When a Pt substitutional complexed with a Sb substitutional (Pt_Si–Sb_Si) in diamond cubic Si (charge 0, spin 1/2, about Cs symmetry, nucleus: Pt with 3 Si at 2.30 to 2.33 Å and 1 Sb at 2.55 Å, part of the defect and with the most spin) is calculated with DD-PBE0 on HSE06 geometries, the local spin population from Voronoi analysis is 0.217 electrons.
We ran harmonic transition-state theory on rev-vdW-DF2 on dissociation of adsorbed SiH3CH3 into adsorbed CH3 and SiH3 on the Si-terminated (112) surface of tetragonal MoSi2 carrying 2.4 (CH3)3CN per nm² (1.65 nm² of surface per periodic cell) (remark: this method missed its lab check on clean surfaces' barriers; a structure isn't fully relaxed; the barrier may be too low, as DFT didn't follow the whole path) and found that its log₁₀ of the forward rate constant kf (s⁻¹) at 200 °C is -6.5, its log₁₀ of the forward rate constant kf (s⁻¹) at 300 °C is -3.2, its log₁₀ of the forward rate constant kf (s⁻¹) at 400 °C is -0.8, its log10 kb (s⁻¹ per site, unit coverages) at 300 °C is -4.4 and its log₁₀ of the reaction probability per gas-surface collision at 300 °C, without blocking by the layer is -15.7.
We ran LAK on r2SCAN geometries on an In atom (bonded to 5 O; 3.96 Å from the defect) at an O vacancy (charge 0; the missing O was bonded to 3 In; nearest metals In at 1.7 Å, In at 1.8 Å, In at 2.1 Å, In at 3.5 Å and In at 3.8 Å) in amorphous In-Zn oxide (In:Zn = 5:1) (remark: such values missed their lab check, which had only other elements; a learned potential made the glass; it may ionize in a larger cell) and found that its ¹¹⁵In nuclear quadrupole coupling constant (C_Q) is 226 MHz.
We ran ωB97M-V//ωB97X-D3(BJ) on the gas-phase dissociation GaH(NMe2)⁺ → GaH + NMe2⁺ (rearranged) (remark: not checked against measurements) and found that its ΔE of dissociation at 0 K is 0.76 eV.
When O at the N position complexed with a H interstitial defect (O_N–H_i) in hexagonal BN (at the measured lattice, charge +1, spin 1/2, about Cs symmetry, nucleus: B with 3 N at 1.44 to 1.46 Å, 2.98 Å from the atom with the most spin, mean of 2 alike) is calculated with DFT-HSE06 (remark: in a test radical the isotropic part was over 25% off the all-electron value), the ¹¹B Fermi contact term A_iso is -4.75 MHz and the b(¹¹B) (A∥ = a + 2b) is 0.89 MHz.
We ran DFT-r2SCAN on a Zn atom (neighbours O at 2.01, 2.01 and 2.08 Å; H at 1.73 Å; nearest metal Zn at 3.05 Å; 1.73 Å from the defect) at an O vacancy holding one H (charge +1; as H on metal; the missing O was bonded to 2 In and 2 Zn; nearest metals Zn at 2.0 Å, In at 2.3 Å, In at 2.3 Å, Zn at 3.0 Å and Zn at 3.1 Å) in amorphous In-Ga-Zn oxide (In:Ga:Zn = 2:1:3) (remark: such values missed their lab check; a learned potential made the glass) and found that its ⁶⁷Zn quadrupolar coupling constant C_Q is 15.7 MHz and its asymmetry parameter of the nuclear quadrupole interaction is 0.85.
When a Zn atom (bonded to 4 O; 3.39 Å from the defect) at an O vacancy (charge +2; the missing O was bonded to 1 Ga and 2 Zn; nearest metals Zn at 2.1 Å, Zn at 2.3 Å, Ga at 2.9 Å, Zn at 3.1 Å and Zn at 3.2 Å) in amorphous In-Ga-Zn-O (In:Ga:Zn = 1:1:4) is calculated with HSE06 on r2SCAN geometries (remark: such values missed their lab check; a learned potential made the glass), the ⁶⁷Zn quadrupolar coupling constant C_Q is 21.0 MHz.
We ran optB88-vdW on rev-vdW-DF2 geometries on an ordered monolayer of the aminosilane C8H21NSi (O-H* + R-SiMe2(NMe2) → O-SiMe2R* + HNMe2, R = butyl) on hydroxylated m-HfO2(-111) surface, 2.3 terminal OH groups and 2.3 bridging OH groups per nm² (areal density 2.29 nm⁻², 1-molecule supercell) (remark: this kind of calculation missed its lab check; such changes were mostly too negative) and found that its surface-dipole contribution to the work function change on coating (vacuum-level step, no band bending) is -0.29 eV.
We ran B3LYP-D4/C-PCM with no outer waters on [Cd(C2H7NO)(OH)(H2O)4]⁺ dissolved in water (octahedral, singlet, ligand bound by 1 amine N, protonated at alcohol O; ligand, in any protonation state: ethanolamine) and found that its highest harmonic vibrational frequency is 3833 1/cm.
We ran RPBE//rev-vdW-DF2 on the reaction 0.1071 Mo5Si3(s) + SiH3Cl(g) → 0.5357 MoSi2(s) + 1/4 SiCl4(g) + 3/2 H2(g) (remark: not checked against measurements) and found that its ΔE_rxn (electronic) is -0.42 eV, its Gibbs free energy of reaction at 200 °C and 1 bar partial pressure of each gas is -0.73 eV, its Gibbs free energy of reaction at 300 °C and 1 bar partial pressure of each gas is -0.79 eV and its Gibbs free energy of reaction at 400 °C and 1 bar partial pressure of each gas is -0.84 eV.
When an O-vacancy–F complex near the SiO2/Si0.75Ge0.25(001) interface (Si0.75Ge0.25 strained to Si) (0.4 Å deep in a-SiO2, measured from interface 1) is calculated with DFT-r2SCAN (remark: one site in one model; its depth differs with its charge; not checked against measurements), the F binding energy (positive if bound) relative to interstitial F 5.3 Å into amorphous SiO2, Fermi level at mid-gap of Si0.75Ge0.25 is 0.79 eV and the F dissociation energy to an interstitial site 5.3 Å into a-SiO2, EF at the Si0.75Ge0.25 CBM (positive if bound) is 0.51 eV.
When Hf at the La position complexed with an O self-interstitial (Hf_La–O_i) in A-type La2O3 (charge 0, spin 1/2, about Cs symmetry, nucleus: La with 7 O at 2.37 to 2.72 Å, 2.42 Å from the atom with the most spin) is calculated with DFT-HSE06 (remark: this charge is never the stable one; the isotropic part lacks core polarization), the isotropic hyperfine constant a_iso of ¹³⁹La is 62.5 MHz and the anisotropic ¹³⁹La hyperfine coupling constant b (A∥ = a + 2b) is 21.2 MHz.
We ran DFT-HSE06 on O_N near the SiO2/Si3N4 interface (z = 2.4 Å into a-Si3N4 (z = 0 at interface 2), bonding neighbors: 3 Si) (remark: one site in one model) and found that its total spin magnetic moment (q = +1) is 0.00 μB, its distance from the O atom to its nearest bonded neighbor, Si, in the +1 charge state is 1.738 Å and its IAO atomic charge of O for the defect in charge state +1 is -0.82 e.
When a single platinum adatom at an A-type step, with its square microfacet, on Ni(111) is calculated with transition-state theory on RPBE (remark: the same calculation in r2SCAN+rVV10 missed its lab check on barriers), the downhill hop rate across the step edge, per path, 25 °C is 12 s⁻¹, the downhill hop rate across the step edge, per path, 100 °C is 2100 s⁻¹, the downhill hop rate across the step edge, per path, 250 °C is 730000 s⁻¹ and the downhill hop rate across the step edge, per path, 400 °C is 1.9e+07 s⁻¹.
When a Zn atom (neighbours O at 1.94 and 2.13 Å; H at 1.70 Å; nearest metal Zn at 2.43 Å; 1.61 Å from the defect) at an O vacancy with one H 2.4 Å away (charge -1; as H on metal; the missing O was bonded to 4 Zn; the metals nearest to the vacant site are Zn at 1.6 Å, Zn at 1.6 Å, Zn at 1.8 Å, Zn at 2.3 Å and Zn at 3.2 Å) in amorphous Ga-Zn oxide (Ga:Zn = 1:5) is calculated with r2SCAN ΔSCF (remark: not checked against measurements; a learned potential made the glass; the structure isn't a minimum in HSE06; it may ionize in a larger cell; metals trap two of the electrons, and in HSE06 such forms are almost never as stable as charge +1; without the cell's charged background, about 0.2 eV higher per unit of positive charge), the ΔBE(Zn 2p) relative to the Zn mean in the defect-free film is -0.10 eV.
We ran HSE06-D3(BJ)//r2SCAN+rVV10 with a ωB97M-V cluster correction on the etch step (*O)2SiF2 + H(g) → (*O)SiHF2 + *O• (H• breaking the Si-O back bond, from the Si side) on (0001) face of alpha-quartz SiO2 bearing 9.7 fluorine atoms per square nanometer (computational cell spanning 1.44 nm² in the surface plane) (remark: r2SCAN+rVV10 missed its lab check on barriers; a lower path may exist; semilocal DFT tends to lower or remove radicals' barriers) and found that its forward barrier from the adsorbed state is 2.56 eV, its transition-state energy relative to the separated reactants is 2.57 eV, its reverse activation barrier is 0.63 eV and its largest energy rise from any state to a later one on the reaction profile (overall barrier) is 2.57 eV.